Simulation summary

Within rev-vdW-DF2, splitting of chemisorbed or physisorbed Si(CH3)(CHCH2) into SiCHCH2* + CH3* on aluminum-terminated θ-CuAl2(001) is found to have a Si-C distance in the transition state (breaking bond) of 2.49 Å, a magnitude of the transition state's imaginary frequency (rigid slab) of 183 cm-1, a net Bader charge on the adsorbate in the transition state of -2.30 e and a zero-point correction to the forward barrier of -0.05 eV. The O atom (of those within 4 Å) whose 1s level changes most at an O vacancy (charge 0) in amorphous In-Zn-O with In:Zn = 2:1 was studied in LAK ΔSCF on r2SCAN geometries (remark: not checked against measurements; a learned potential made the glass; some sites may ionize in a larger cell), where its core-level O 1s binding-energy shift (relative to its element's mean in the defect-free film, mean over 5 sites) equals -0.08 eV, its core-level O 1s binding-energy shift (relative to its element's mean in the defect-free film, lowest of 5 sites) equals -0.33 eV, its core-level O 1s binding-energy shift (relative to its element's mean in the defect-free film, highest of 5 sites) equals 0.42 eV and its scatter (1σ) of the core-level O 1s binding-energy shift (over 5 sites) equals 0.29 eV. Within PBE0-D3(BJ)//ωB97X-D3(BJ), gaseous RuO2(SiH3O)2 is found to have an energy of the triplet relative to the singlet of 22.8 kJ/mol. An Al atom (bonded to 3 H and N, and to 2 Ni and Si of the surface) of intact adsorbed AlH3(NMe3) on bare (010) surface of NiSi (space group Pnma, b < a and b < c) (θ = 0.89 nm⁻²) was studied in PBEsol ΔSCF on r2SCAN+rVV10 geometries (remark: its lab check passed, but had no case like this; the thin slab distorts; the surface is metastable, as it has a lower form; its calibration, in a metal, may not carry over; at best metastable, as a reacted form is lower), where its core-level Al 2p3/2 binding energy (from the Fermi level, calibrated to one measured line) equals 73.74 eV. The etch step *NH2 + *NH → *N + NH3(g) (NH3 forming from NH2 and a neighbouring NH; once the site has reacted with 3 HCl) on (10-10) face of GaN with no preadsorbed species (0.99 nm² slab model) was studied in HSE06-D3(BJ)//r2SCAN+rVV10 (remark: not checked against measurements; may include halogens' moves to other cations; other bonds change too; the initial surface may have a lower form), where its reaction energy (to the separated products, at the best site found) equals 3.14 eV. Within r2SCAN ΔSCF on r2SCAN+rVV10 geometries, a Cl atom (in Cl2Si; bonded to Si; one of 2 alike) of reacted Si2Cl6 (split into 2 × Cl2Si (on Rh) and 2 × Cl (on Rh)) on clean Rh(111) surface (θ = 1.01 nm⁻²) (remark: its lab check passed, but had no case like this; other products may be lower) is found to have a core-level Cl 2p3/2 binding energy (from the Fermi level, calibrated to one measured line) of 198.90 eV. Within ωB97M-V//ωB97X-D3(BJ), the gas-phase dissociation GaMe(AsH3)⁺ → Ga(AsH3)⁺ + CH3 (remark: not checked against measurements) is found to have a dissociation energy at 0 K of 0.90 eV. the dissociation of MoO2(NH3)Cl* into MoO2Cl* and NH3* on Mo/N-terminated β-Mo2N(001) was studied in rev-vdW-DF2 (remark: this method puts whole depositions too far uphill; the program warned about an electronic state), where its reaction energy (each species adsorbed separately) equals -0.07 eV. wurtzite AlN with Ga on 8.33% of the cation sites and La on 8.33% of the cation sites (stress-free, one quasi-random Al40Ga4La4N48 cell) was studied in r2SCAN (remark: the same calculation in r2SCAN+rVV10 missed its lab check), where its electromechanical coupling kt² equals 5.9 %. gaseous ZrF(OH)⁺ (doublet, cation of: fluoro(hydroxo)zirconium) was studied in ωB97X-D3(BJ), where its zero-point energy equals 0.401 eV. CCHCHCHC(ads) on Ir(211) was studied in rev-vdW-DF2 (remark: this method missed its lab check), where its formation energy (against CH4(g) and H2(g)) equals 4.28 eV. Within r2SCAN+rVV10, the band of the rock of NH2 bonded to Hf and Si (2 modes per cell) at the reacting site after the step N-H* + Hf(NEtMe)4 → N-Hf(NEtMe)3* + HNEtMe on low-cristobalite SiO2(101) (NH2 coverage: 4.9 nm⁻²) (A_cell = 1.6 nm²) (remark: one of several forms of this termination; the product may have lower forms; less sure, as it couples to atoms that were held) is found to have a share of the named motion in the band of 34 %. Within PBEsol ΔSCF on r2SCAN+rVV10 geometries, a surface Ti atom (bonded to 5 N, and to F of the adsorbate; 0.1 Å below the adsorbate-free surface's top heavy atom; one of 2 alike) beside intact adsorbed BF3 on clean (100)-oriented TiN surface (θ = 0.86 nm⁻²) (remark: its lab check passed, but had no case like this) is found to have a core-level Ti 2p3/2 binding-energy shift (relative to the substrate's own line) of 0.11 eV. beta-ditantalum hydride (cell setting with a < b < c) was studied in r2SCAN + Boltzmann transport with electron-phonon scattering (remark: this method missed its lab check on Hall coefficients for a constant mean free path), where its ordinary weak-field Hall coefficient at 295 K (negative if electron-like) (field along a) equals 1.73 ×10⁻¹⁰ m³/C, its ordinary weak-field Hall coefficient at 295 K (negative if electron-like) (field along b) equals 1.50 ×10⁻¹⁰ m³/C, its ordinary weak-field Hall coefficient at 295 K (negative if electron-like) (field along c) equals 0.823 ×10⁻¹⁰ m³/C, its ordinary weak-field Hall coefficient at 295 K (negative if electron-like) (averaged over directions) equals 1.35 ×10⁻¹⁰ m³/C and its phonon-limited Hall mobility at 295 K (from the means over directions) equals 12 cm²/(V s). the aqueous cleavage of the Si-O bond of SiH(SiH3)2-OH (a cluster model of silicon) by HF (3 further explicit waters, etchant at 1 mol/L, associative path) was studied in DLPNO-CCSD(T)/CBS//B3LYP-D4 plus ωB97M-V/SMD solvation (remark: this method missed its lab check), where its Gibbs energy barrier at 25 °C (largest rise from the reactants or any minimum reached first) equals 74.7 kJ/mol and its log10 of the Eyring rate per bond in s⁻¹ (25 °C, 1 mol/L of etchant) equals -0.3. The point defect Mn_Ga in IGZO (P2/m, #10) (ordered cation distribution, stable (not metastable) configuration for each charge state) was studied in r2SCAN (remark: not checked against measurements), where its relaxation volume (charge 0) equals 0.5 Å³. Within RPBE//rev-vdW-DF2, MoOBr2* → MoBr2* + O* on Mo(111) (remark: this method puts whole depositions too far uphill) is found to have a reaction energy (each species adsorbed separately) of 0.03 eV. The reaction In(CH3)3(g) + H* → In(CH3)2* + CH4(g) (exchange with a surface group; the molecule's C atom bonds to the surface group's H atom, and the rest of the molecule stays on the surface) at a surface P atom on InP(001)-(2×2), H-covered (1 H/dimer, cell area 1.39 nm²) was studied in transition-state theory on HSE06-D3(BJ)//r2SCAN+rVV10 (remark: not checked against measurements), where its log10 of the rate of crossing the barrier in s⁻¹ (from the gas at 1 Torr, per free site, 400 °C) equals 0.7, its log10 of the rate of crossing the barrier in s⁻¹ (from the gas at 1 Torr, per free site, 550 °C) equals 0.6, its log10 of the rate of crossing the barrier in s⁻¹ (from the gas at 1 Torr, per free site, 700 °C) equals 0.6, its log10 of the rate constant of crossing the barrier in s⁻¹ (from the adsorbed state, 400 °C) equals 4.6, its log10 of the rate constant of crossing the barrier in s⁻¹ (from the adsorbed state, 550 °C) equals 6.0 and its log10 of the rate constant of crossing the barrier in s⁻¹ (from the adsorbed state, 700 °C) equals 6.9. Within HISS, the peroxide state of self-trapped holes (charge +2) in amorphous Ga-Zn oxide with cation ratio Ga:Zn = 1:1 (on atoms within a few Å of an O site at the top of the valence band, originally bonded to Zn at 1.86 Å, Ga at 1.97 Å, Zn at 2.01 Å, Zn at 2.01 Å, Fermi level at the conduction band minimum, against the perfect film) (remark: a learned potential made the glass; not checked against measurements, and a related check on crystals missed; one site in one model) is found to have a formation energy (charge +2) of 4.44 eV. Within r2SCAN+rVV10//rev-vdW-DF2, the reaction SiBrCl* → SiCl* + Br* on Si-terminated NbSi2(10-12) (remark: the same calculation in rev-vdW-DF2 missed its lab check; the saddle has no imaginary mode on a rigid slab; the surface itself rearranges) is found to have an activation barrier from the adsorbed reactant of 0.00 eV. Within B2GP-PLYP-D3(BJ)//ωB97X-D3(BJ), electron ionization of gaseous Si(NH2)3 with neutral loss of Si(NH2)2 to leave NH2⁺ and 2 free electrons (remark: not checked against measurements) is found to have a thermochemical threshold energy at 0 K of 13.48 eV. the gas-phase reaction Ru(allyl)2(cod) → Ru(allyl)2 + cod (cod: 1,5-cyclooctadiene) was studied in a collision-limit estimate on PBE0-D3(BJ) (remark: not checked against measurements; a ground state's spin is unsure), where its log10 of an upper bound on the high-pressure rate constant in s⁻¹ (200 °C) equals -3.8, its log10 of an upper bound on the high-pressure rate constant in s⁻¹ (300 °C) equals 0.6 and its log10 of an upper bound on the high-pressure rate constant in s⁻¹ (400 °C) equals 3.7. AlH(CH3) adsorbed on Al/Ni-terminated NiAl(110) was studied in rev-vdW-DF2, where its net Bader charge on the adsorbate equals 0.61 e, its work function change on adsorption (one adsorbate per 0.94 nm²) equals -0.33 eV and its highest harmonic wavenumber of the adsorbate equals 3027 cm-1. The reaction HCl(g) → HCl(surface, split or whole) on Si0.5Ge0.5(100)-(2×1), with one H on each dimer atom, after adsorbing 2.4 HCl per nm² (1.23 nm² cell) was studied in RPBE//r2SCAN+rVV10 (remark: r2SCAN+rVV10 missed its lab check on metals; a rebuilt layer, which a real surface needn't reach; one random arrangement of the alloy), where its mean reaction energy (from zero up to this coverage) equals -0.46 eV and its mean reaction energy (from 1.6 per nm² up to this coverage) equals -0.50 eV. Within HSE06, an O vacancy with added Cl near the interface of amorphous HfO2 on amorphous In2O3 (2.4 Å into the amorphous In2O3 from interface 1) (remark: one site in one model; shallow levels aren't counted; includes a wider rearrangement of the stack) is found to have a stable charge with the Fermi level at the VBM of amorphous In2O3 of 3 e and a stable charge with the Fermi level at the CBM of amorphous In2O3 of 1 e. The point defect Pt_i in PtAl (P213, #198) was studied in PBEsol + defect scattering theory (remark: not checked against measurements; only the initial slope, as a whole at.% may add far less; may not be converged with the cell's size; spin-orbit coupling would change it), where its residual resistivity in the dilute limit equals 70.2 μΩ cm per at.%. breakdown of Al(CH3)2Cl already adsorbed on Al/Ir-terminated IrAl(110) into Al(CH3)Cl* and CH3* was studied in rev-vdW-DF2 (remark: this method missed its lab check; only an estimate, as no saddle converged), where its activation barrier from the adsorbed reactant equals 0.16 eV and its energy of the transition state relative to the gas-phase reactant equals -1.77 eV. Within ωB97M-V/SMD//B3LYP-D4, the third transition state in the aqueous cleavage of the Ge-Ge bond of Ge(GeH3)(OH)2-GeH3 (a cluster model of germanium) by HF (3 further explicit waters, etchant at 1 mol/L, associative path; at this point: 2 H transfers) is found to have an intrinsic atomic orbital charge on the central Ge of 1.36 e and an intrinsic atomic orbital charge on the leaving Ge of -0.13 e. Within r2SCAN ΔSCF on r2SCAN+rVV10 geometries, a surface Co atom (bonded to 7 Si, and to In of the adsorbate; 0.6 Å below the adsorbate-free surface's top heavy atom) beside reacted InCl3 (split into Cl2In (on Co and Si) and Cl (on Co and Si)) on bare CoSi2(111), ending in a Si-Co-Si trilayer (coverage 0.91 per nm²) (remark: its lab check passed, but had no case like this; other products may be lower) is found to have a core-level Co 2p3/2 binding-energy shift (relative to the substrate's own line) of -0.15 eV, an initial-state part of the Co 2p3/2 shift (relative to the substrate's own line) of -0.03 eV and a final-state (screening) part of the Co 2p3/2 shift (relative to the substrate's own line) of -0.12 eV. Y in place of Hf at the 180° domain wall on (100) in polar orthorhombic (Pca21) HfO2 (with the tetragonal pattern reversed and the polar layers in register, charge -1, defect at (0, 0, 0) of the non-polar parent's cell, one defect per 51 Å² of wall, wall moving with oxygen crossing the cation plane) was studied in r2SCAN on r2SCAN+rVV10 geometries (remark: not checked against measurements; uncorrected for its images' field, which can attract the wall), where its barrier for the wall to step through the defect (easier direction) equals 0.045 eV, its barrier for the wall to step through the defect (harder direction) equals 0.225 eV, its highest overall climb for the wall to pass the defect (easier direction) equals 0.264 eV and its highest overall climb for the wall to pass the defect (harder direction) equals 0.274 eV. the aqueous half-reaction [Co(OH)(H2O)5]²⁺ + H⁺ + e⁻ ⇌ [Co(H2O)6]²⁺ was studied in PBE0-D3(BJ)/SMD//B3LYP-D4 with no outer waters (remark: the same calculation in ωB97M-V/SMD missed its lab check; the method's mean absolute error on like measurements is 0.38 V), where its standard reduction potential vs SHE equals 2.62 V. the reactant complex of the gas-phase ligand exchange Co(CH2CHCH2)(CO)3 + Zn(C2H5)2 → Co(C2H5)(CO)3 + Zn(CH2CHCH2)(C2H5) (singlet) was studied in PBE0-D3(BJ)//ωB97X-D3(BJ) (remark: not checked against measurements), where its enthalpy at 298 K relative to the separated reactants equals 21.8 kJ/mol.